Simulation summary

formula & space group & lab value & theory & theoretical electronic band gap [eV] \\
\hline
La$_{6}$IrP$_{2}$S$_{3}$ & C2/m & - & r2SCAN+rVV10 & 0.00 \\
Hg$_{2}$InF$_{8}$ & C2/m & - & hybrid DFT (HSE06) & 0.82 \\
La$_{3}$Ag$_{2}$In$_{9}$ & Immm & - & DFT (r2SCAN) & 0.00 \\
C8H16Br4S4Sn & Cmcm & - & r2SCAN+rVV10 & 1.64 \\
BaAg$_{2}$SiSe$_{4}$ & I222 & BaAg2SiSe4 (tetragonal, I-42m): band gap = 1.83 eV & hybrid DFT (HSE06) & 1.22 \\
AuICl$_{4}$ & C2/c & - & r2SCAN+rVV10 & 0.96 \\
In$_{3}$NpCl$_{7}$ & Cm & - & hybrid DFT (HSE06) & 1.56 \\
V$_{4}$O$_{5}$F$_{7}$ & P1 & - & hybrid DFT (HSE06) & 2.65 \\
RbCaMnBr$_{5}$ & C2/c & - & hybrid DFT (HSE06) & 5.22 \\
HfMnSi & I4/mmm & - & DFT (r2SCAN) & 0.00 \\
Ti$_{8}$NiCu$_{3}$ & P4/mmm & - & DFT (r2SCAN) & 0.00 \\
tetragonal Y$_{2}$Ge$_{2}$O$_{7}$ & - & - & GW (G0W0@r2SCAN) & 6.71 \\